r2SCAN+rVV10 run on (3-aminopropyl)triethoxysilane adsorbed on TiN(111), with a full layer of O in the places of the next N, molecular adsorption, coverage 0.68 nm⁻² (remark: an idealized termination; a bond of the surface opens) finished: min. d(N–Ti), adsorbate N to surface Ti = 2.08 Å, maximum adsorption-induced C–N bond length change = 0.041 Å, maximum adsorption-induced N–H bond length change = 0.030 Å, maximum adsorption-induced Si–O bond length change = -0.020 Å